{"formula": "HfPtS2Se2", "sg": "#164", "case": "neutral Hf antisite on the Pt site, 24-atom cell, from the pure elements", "xc": "LDA", "remark": "doubtful: it includes the strain energy of another functional's geometry", "E_form [eV]": -2.60}
{"formula": "SnSi6CGe6", "sg": "Cm", "case": "Bi substituting for Ge (site 6 of 6), 1 in 18", "xc": "GGA-PBEsol", "substitution energy E_sub [eV]": 1.09}
{"formula": "MgZr2N3", "sg": "#62", "case": "Co-for-Mg substitution, 1 in 8", "xc": "GGA-PBEsol", "substitution energy E_sub [eV]": 2.89}
{"formula": "Ba2Bi2S5", "sg": "#12", "case": "(1 0 0) surface plane, 11.8 Å film", "xc": "r²SCAN", "conduction band minimum below the vacuum level [eV]": 2.35}
{"formula": "Sc2InN3", "sg": "#10", "case": "neutral In antisite on the Sc site (site 1 of 3), 24-atom cell", "xc": "revM06", "calculated widest DOS gap near the Fermi level EF [eV]": 4.243, "calculated E_LUMO − E_HOMO [eV]": 4.243}
{"formula": "Ba3HfTi2O9", "sg": "#164", "case": "neutral Ba vacancy (site 2 of 2), 30-atom cell, from the pure elements", "xc": "r²SCAN", "E_form [eV]": 9.66}
{"formula": "Ti3Si5Ge", "sg": "#5", "xc": "r2SCAN-L", "density of states within about 0.4 eV of the Fermi energy [states/eV per atom]": 0.422}
{"formula": "Th2NBiO", "sg": "#119", "case": "(1 0 0) surface plane, 4.1 Å film", "xc": "HSE", "conduction band minimum below the vacuum level [eV]": 1.98}